Computed values

slab model of the orthorhombic Pbcn ZrO2 (111) surface (free-standing, 2 cation layers), hkl relative to a 5.0 Å × 5.6 Å × 5.2 Å cell, unpassivated by r2SCAN+rVV10 (remark: not checked against measurements; the Pbcn crystal isn't quite a minimum; it may have no barrier to the lower form; only metastable) → ⟨d_bond⟩ in cation layer 1 from the surface (both faces averaged) 2.059 angstrom
reaction cyclo[CH2CH2CH2CHCH]* → cyclo[CH2CH2CHCHCH]* + H* on Si-terminated CoSi2(111) by optB88-vdW//rev-vdW-DF2 (remark: not checked against measurements) → ΔE_rxn (species adsorbed separately) 0.18 eV
bare TiN(100), tricarbonyl(trimethylenemethane)ruthenium adsorbed on a full inhibitor layer of trichloro(propyl)silane (bound by Si(nPr)Cl3 → SiC3H7Cl2* + Cl*; 1.7 per nm²), 1.78 nm² cell by transition-state theory on r2SCAN+rVV10 (remark: not checked against measurements; with estimated vibrations) → activation energy for molecular desorption from the Arrhenius equation at 250 °C 1.16 eV, log10(ν_des / s⁻¹) for desorption of the intact molecule at 250 °C 19.3, log10 of the molecular desorption rate constant in s⁻¹ at 150 °C 5.5, log10 of the molecular desorption rate constant in s⁻¹ at 250 °C 8.2, log10 of the molecular desorption rate constant in s⁻¹ at 350 °C 10.0
bare NiAl(110), surface Al atom (bonded to 8 Ni and 5 Al, and to N of the adsorbate; 2.0 Å below the adsorbate-free surface's top heavy atom) beside reacted NF3 (split into N (on Al and Ni) and 3 × F (on Al)), coverage 1.08 per nm² by RPBE ΔSCF on r2SCAN+rVV10 geometries (remark: its lab check passed, but had no case like this; other products may be lower) → EB(Al 2p3/2) − EB(substrate Al 2p3/2) 0.34 eV
4H-SiC (P63mc), interstitial Ti, 4H polytype, charge 0, spin 1, about Cs symmetry, nucleus: C with 4 Si at 1.83 to 1.98 Å and 1 Ti at 2.13 Å, 2.13 Å from the atom with the most spin by r2SCAN on HSE06 geometries (remark: the ground state is unsure; in a test radical the isotropic part was over 25% off the all-electron value) → A_iso(¹³C) -0.15 MHz, ¹³C anisotropic hyperfine parameter b (A∥ = a + 2b) -1.98 MHz
platinum (Fm-3m), unsupported nanowire of diameter 1.26 nm with its axis along [110], made, 23-atom repeat unit by RPBE on rescaled PBEsol geometries (remark: this method missed its lab check on elements' work functions) → WF 5.34 eV
a-SiO2 slab with 4.1 surface OH per nm², (2,4-dimethylpentadienyl)(ethylcyclopentadienyl)ruthenium adsorbed on a full inhibitor layer of trimethoxy(propyl)silane (bound by Si(nPr)(OMe)3 + H* → SiC5H13O2* + CH4O; 2.8 per nm²), less one molecule per cell,, at a gas pressure of 10 Pa, in a 1.45 nm² simulation cell by transition-state theory on optB88-vdW//r2SCAN+rVV10 (remark: not checked against measurements; one patch of a glass that a learned potential made; the slab has a lower form; with estimated vibrations) → log10 of the equilibrium fractional coverage of the molecular (non-dissociated) precursor state at 250 °C, ignoring its reactions -3.9
*CCCHCHCHCHCHO → *CHCHCHCHCHCC + *O over Cu(111) by harmonic transition-state theory on r2SCAN+rVV10//rev-vdW-DF2 (remark: the same calculation in rev-vdW-DF2 missed its lab check on barriers) → log10 of the forward rate constant in s⁻¹ at 200 °C -8.4, log10 of the forward rate constant in s⁻¹ at 300 °C -4.6, log10 of the forward rate constant in s⁻¹ at 400 °C -1.9, log₁₀(k_−1/s⁻¹), reverse step, per site with θ = 1 for each reacting adsorbate, T = 300 °C 2.6
a free-standing (011) film of 8 cation layers cut from polar orthorhombic (Pca21) HfO2, polar axis c, with 2 H2O taken up on each face and 1 × (H⁺ taken off on the positive face and H⁺ added on the negative face) per 37 Å² cell by r2SCAN+rVV10 (remark: not checked against measurements) → (d_7,8 − d_bulk)/d_bulk for cation planes numbered from the +P face -4.5 %
interstitial H at the coincidence interface of Pnma NiSi(010) with Ta-terminated WC-type TaN(0001), area per solute 1.42 nm², supercell with 5:19 surface cells, rotation angle 7.4°, in-plane strains in TaN of 3.5% and -3% by DFT (PBEsol) (remark: the same calculation in r2SCAN missed its lab check; an idealized interface, with no sites tried inside the TaN; the conductor would break within itself first) → Rice-Wang change in work of separation per solute atom, solute on the TaN fracture surface (negative if embrittling) -1.11 eV
gaseous LiCp by PBE0-D3(BJ) → electric dipole moment 3.86 D, HOMO energy, E_HOMO -6.04 eV, calculated E_gap (HOMO-LUMO) 5.28 eV, ZPE 222.4 kJ mol⁻¹, standard molar entropy at 298 K 272 J/(mol K), harmonic vibrational frequency of the most intense IR band 791 cm^-1
bare TiN(100) against amorphous SiO2 terminated by 4.1 OH per nm², initial uptake of tricarbonyl(1,3-cyclohexadiene)ruthenium after the inhibitor acetylacetone (enol) (100 Pa; a layer with a one-molecule gap in each cell wherever it stays), p_precursor = 10 Pa by transition-state theory on rev-vdW-DF2//r2SCAN+rVV10 (no better than guessing on published processes) (remark: this method missed its lab check on sticking probabilities; first steps on ideal surfaces, not a film's selectivity; one patch of a glass that a learned potential made; the limits are for a further step that takes 1 s or no time; the slab has a lower form; this approach missed its lab check on selectivity; uptake on SiO2 may be too low; uptake on TiN(100) may be too low) → lower-bound log₁₀ uptake-rate ratio, TiN(100)/SiO2, at 150 °C -22.8, lower-bound log₁₀ uptake-rate ratio, TiN(100)/SiO2, at 250 °C -18.5, lower-bound log₁₀ uptake-rate ratio, TiN(100)/SiO2, at 350 °C -15.6, upper bound on log10(r_TiN(100)/r_SiO2) at 150 °C -13.5, upper bound on log10(r_TiN(100)/r_SiO2) at 250 °C -9.1, upper bound on log10(r_TiN(100)/r_SiO2) at 350 °C -7.9
antipolar orthorhombic (Pbca) Hf0.5Zr0.5O2 with Cr on 6.25% of the cation sites and compensating vacancies on 1.56% of the O sites, stress-free, one quasi-random Hf15Zr15Cr2O63 cell by r2SCAN+rVV10 (remark: not checked against measurements) → calculated bandgap energy (counting any defect levels) 2.78 eV
amorphous As2Se3 network, reaction As-Se + H2O → As-OH + H-Se of one molecule with one As-Se bond, average of 3 typical bonds by r2SCAN on r2SCAN+rVV10 geometries (remark: barely checked against measurements; a learned potential made the glass; probably about 0.2 eV too low, to judge by coupled cluster on molecules; at some sites the attacked bond doesn't fully break) → reaction barrier measured from the free molecule and the empty glass 1.46 eV, activation energy relative to the molecule's lowest-energy state next to the bond 1.52 eV
CH adlayer on the Si-terminated ZrSi2(021) surface (c < a < b), A = 0.92 nm² by rev-vdW-DF2 → Φ at 1.1 adsorbates per nm² 4.65 eV, average net Bader charge on each adsorbate at 1.1 nm^-2 -1.77 e, Φ at 4.4 adsorbates per nm² 4.21 eV, average net Bader charge on each adsorbate at 4.4 nm^-2 -1.72 e, Φ at 6.6 adsorbates per nm² 4.11 eV, average net Bader charge on each adsorbate at 6.6 nm^-2 -1.67 e
the reaction PF2* → PF* + F* on Ru(0001) by harmonic transition-state theory on rev-vdW-DF2 (remark: this method missed its lab check on barriers) → log10 of the forward rate constant in s⁻¹ at 200 °C 6.5, log10 of the forward rate constant in s⁻¹ at 300 °C 7.6, log10 of the forward rate constant in s⁻¹ at 400 °C 8.4, log₁₀(k_−1/s⁻¹), reverse step, per site with θ = 1 for each reacting adsorbate, T = 300 °C 5.5
SiF2 adsorbed on Ni-terminated δ-Ni2Si(100) (axes b < a < c) by RPBE//rev-vdW-DF2 (remark: the same calculation in rev-vdW-DF2 missed its lab check on binding energies) → harmonic ΔG_ads at 200 °C, 10 Pa -0.49 eV, harmonic ΔG_ads at 300 °C, 10 Pa -0.24 eV, harmonic ΔG_ads at 400 °C, 10 Pa 0.01 eV
InGaZnO4 (P2/m), Hf on In's site next to a vacancy of O, with its cations ordered, on the In site with 6 O neighbours at a mean 2.19 Å and the O site with 3 In + 1 Zn neighbours at a mean 2.12 Å, net spin 1 μB at charge +2 and 0 μB at charge +1, in a metastable form at charge +2 by DD-r2SCAN (remark: one charge is never the lowest (negative U); the pair isn't bound at some charges; one vibration describes it poorly; such barriers missed their lab check, and real ones can be far lower) → Marcus electron-capture barrier, q = +2 0.00 eV, ΔEb for hole capture, q = +1 (classical, from potential energy curves along the configuration coordinate) 0.65 eV, non-radiative hole-capture barrier by Marcus theory, starting from charge state +1 0.60 eV
cyclo[CCHCHCHCHCH]* to cyclo[CCCHCHCHCH]* + H* over Si-terminated C54-TiSi2(111) by harmonic transition-state theory on RPBE//rev-vdW-DF2 → log10 of the forward rate constant in s⁻¹ at 200 °C 0.7, log10 of the forward rate constant in s⁻¹ at 300 °C 2.8, log10 of the forward rate constant in s⁻¹ at 400 °C 4.3, log₁₀(k_−1/s⁻¹), reverse step, per site with θ = 1 for each reacting adsorbate, T = 300 °C 2.8
NH2/H-terminated Si(100)-(2×1) (one of each per dimer, all NH2 on one side of the row), etch step (*Si)2(*SiH)Si(NH2) + HF(g) + H2O(g) → (*Si)2SiF(NH2) + *SiH2 + H2O(g) (HF breaking the Si-Si dimer bond, with H2O as the proton's relay), in-plane cell area of 1.18 nm² by r2SCAN+rVV10 → TS imag. freq. (lower limit) 412 cm^-1
oxygen-vacancy–hydrogen complex near the amorphous SiO2/amorphous InGaZnO4 interface (model no. 2), z = 0.5 Å into amorphous SiO2, with z = 0 at interface 2 by r2SCAN meta-GGA (remark: one site in one model; includes a wider rearrangement of the stack; not checked against measurements) → binding energy of H relative to a free H atom (positive if bound), Fermi level at the CBM of amorphous InGaZnO4 3.30 eV
single Ta adatom on a free-standing pristine GaSe monolayer, at the lowest-energy site by r2SCAN+rVV10 (remark: a lower state that displaces an atom of the sheet isn't counted) → distance from the sheet's mid-plane 0.00 angstrom, net atomic charge of Ta from Bader analysis 0.75 e, Ta magnetic moment (Hirshfeld) 0.57 μB, total magnetization 1 μB, shortest tantalum–gallium distance 2.58 angstrom, shortest tantalum–selenium distance 2.98 angstrom
CF adsorbed on bare Co(0001), coverage 1.19 per nm², intact by r2SCAN+rVV10 (remark: this method missed its lab check) → adsorption energy (negative if bound) -4.73 eV
gaseous SiHClI⁺, singlet, cation of: chloroiodosilyl radical by ωB97X-D3(BJ) → zero-point energy EZP 0.306 eV
gallium phosphide, V_Ga-V_P complex, charge +2, spin 1, about Cs symmetry, nucleus: P with 4 Ga at 2.36 to 2.38 Å, 6.61 Å from the atom with the most spin, mean of 2 alike by HSE06 hybrid DFT (remark: the isotropic part lacks core polarization) → smallest-magnitude principal value of the ³¹P hyperfine tensor 3.62 MHz, intermediate-magnitude principal value of the ³¹P hyperfine tensor 4.07 MHz, largest-magnitude principal value of the ³¹P hyperfine tensor 28.8 MHz
bare α-Al2O3(1-102), recoil ejection of Al from the surface, Al bonded to 5 O atoms of the slab and 0.41 Å lower than the highest atom, initial velocity along the outward normal, 1.22 nm² supercell, T = 0 K by PBEsol on r2SCAN geometries (remark: not checked against measurements) → energy to remove a neutral Al atom to infinity without relaxation 15.67 eV
Lu-doped wurtzite GaN with Lu on 16.7% of cation sites, (0001) thin film under +1% biaxial strain, one quasirandom Ga40Lu8N48 supercell by r2SCAN+rVV10 (remark: not checked against measurements) → static dielectric tensor component ε11 = ε22 at constant strain (3 ∥ c) 10.32, static dielectric tensor component ε33 at fixed strain 12.05
the gas-phase dissociative ionization e⁻ + PH2(SMe) → PH2 + SMe⁺ + 2 e⁻ by B2GP-PLYP-D3(BJ)//ωB97X-D3(BJ) (remark: not checked against measurements) → thermochemical onset at 0 K 11.77 eV
Al(CH3)2F adsorbed on the Mo (110) facet by detailed balance with unit sticking on RPBE//rev-vdW-DF2 (remark: the same calculation in rev-vdW-DF2 missed its lab check on binding energies; a pose with a barely broken bond is lower; some starts fell apart, so it may be short-lived) → base-10 logarithm of the desorption rate constant in s⁻¹ at 200 °C 9.7, base-10 logarithm of the desorption rate constant in s⁻¹ at 300 °C 11.1, base-10 logarithm of the desorption rate constant in s⁻¹ at 400 °C 12.0
gas-phase dissociative ionization e⁻ + Si(OMe)3(StBu) → Si(OMe)3⁺ + StBu + 2 e⁻ by PBE0-D3(BJ)//ωB97X-D3(BJ) (remark: not checked against measurements) → thermochemical onset at 0 K 10.11 eV
the aqueous conversion of [In(C2H8N2)2(H2O)2]³⁺ (octahedral, singlet, ligand bound by 4 amine N) to [In(C2H8N2)(C2H9N2)(OH)(H2O)2]³⁺ (octahedral, singlet, ligand bound by 3 amine N, protonated at amine N), balanced by liquid water; ligand, in any protonation state: ethylenediamine by LC-ωPBE-D3(BJ)/SMD//B3LYP-D4 with no outer waters (remark: not checked against measurements) → ΔG°(25 °C) 21.1 kJ mol⁻¹
gas-phase reaction BMe2(OCH2CF3) → BMe2 + OCH2CF3 by CCSD(T)//PBE0-D3(BJ) (remark: not checked against measurements) → bond dissociation enthalpy at 298 K 582.2 kJ mol⁻¹